DFT (PBEsol) predicts that Bi_Se (site 2 of 5) in ordered HfSnS1.5Se2.5 (space group Pm, no. 6) (1 out of 10) (remark: doubtful: it includes the strain energy of another functional's geometry) has a substitutional energy of 1.1 eV.
DFT (LDA) gives In_Si in Cu2HgSiSe4 (space group I-4, no. 82) (1 out of 4) (remark: doubtful: it includes the strain energy of another functional's geometry) a substitutional energy of -0.1 eV.
DFT (PBEsol) gives Si_P in zinc-blende boron phosphide (1 out of 27) (remark: doubtful: it includes the strain energy of another functional's geometry) a substitutional energy of 1.8 eV.
rVV10 gives Al_Ti in 1T-titanium diselenide (space group P-3m1, no. 164) (1 out of 9) a substitutional energy of 1.7 eV.
DFT (PBEsol) predicts that Cl_O in tausonite (strontium titanate) (1 out of 24) (remark: doubtful) has a substitutional energy of 3.9 eV.
MACE-MPA-0 (machine-learned potential) predicts that Li_Ni in Co2NiSi6 (space group P-3m1, no. 164) (1 out of 4) has a substitutional energy of 2.7 eV.
PET-OMat-S (machine-learned potential) predicts that Zn_In in InBP2 (space group R3m, no. 160) (1 out of 7) has a substitutional energy of -0.9 eV.
DFT (LDA) predicts that Br substituting for Te (site 4 of 4) in SnGe4STe4 (space group Cm) (1 in 12) has a substitutional energy of -0.2 eV.
DFT (PBEsol) predicts that Sb_Ge (site 6 of 11) in Ge11Si3 (space group P1, no. 1) (1 out of 22) (remark: doubtful) has a substitutional energy of 0.8 eV.
DFT (PBE) predicts that Sn substituting for Ti in Ti (space group Fm-3m) (1 in 27) has a substitutional energy of -1.4 eV.
PET-OMAD-S (machine-learned potential) predicts that Hf_Zr in ZrNb3C4 (space group R-3m, no. 166) (1 out of 4) has a substitutional energy of -0.1 eV.
DFT (PBEsol) predicts that Pt_Cu in Heusler LaCu2In (1 out of 16) has a substitutional energy of -0.9 eV.
DFT (PBEsol) gives Nb_Zr in anatase-type zirconia (1 out of 10) a substitutional energy of 3.3 eV.
PBE+D3(BJ) gives Cd_In (site 1 of 3) in ordered In0.75Ga0.25S (space group P3m1, no. 156) (1 out of 12) (remark: doubtful) a substitutional energy of 0.9 eV.
r²SCAN+rVV10 predicts that vanadium substituting for Ti in titanium orthosilicate (space group Cmmm, no. 65) (1 out of 4) (remark: doubtful: it includes the strain energy of another functional's geometry) has a substitutional energy of 1.9 eV.
DFT (LDA) gives Sn_Al (site 2 of 2) in ordered In0.5Ga0.5AlO3 (space group R3, no. 146) (1 out of 8) (remark: doubtful: it includes the strain energy of another functional's geometry) a substitutional energy of 6.0 eV.
DFT (PBE) gives Al_Si in HfPdSi (space group Pnma, no. 62) (1 out of 8) a substitutional energy of 1.0 eV.
DFT (r2SCAN) predicts that P_B in hexagonal rhenium diboride (space group P6_3/mmc, no. 194) (1 out of 16) (remark: doubtful) has a substitutional energy of 1.4 eV.
DFT (r2SCAN) gives Ge_As in SrMn2As2 (space group P-3m1, no. 164) (1 out of 12) (remark: not the ground state; doubtful: it includes the strain energy of another functional's geometry) a substitutional energy of 1.1 eV.
MACE-MPA-0 (machine-learned potential) gives Ga_Ge in alpha-germanium telluride (1 out of 16) a substitutional energy of -0.3 eV.
SevenNet-l3i5+D3(BJ) (machine-learned potential) predicts that Al_Si in ordered Ge1.5Si1.5N4 (space group P-6, no. 174) (1 out of 6) has a substitutional energy of 1.3 eV.
DFT (PBEsol) predicts that C substituting for N (site 2 of 8) in GeSi2N4 (space group Pm) (1 in 16) has a substitutional energy of 3.4 eV.
DFT (r2SCAN) gives As_P in Pd5InP (space group P4/mmm, no. 123) (1 out of 4) a substitutional energy of 0.5 eV.
PET-OMat-S (machine-learned potential) predicts that Fe_W (site 1 of 4) in ordered WSe0.25Te1.75 (space group Pm, no. 6) (1 out of 8) (remark: doubtful: it includes the strain energy of another functional's geometry) has a substitutional energy of 1.0 eV.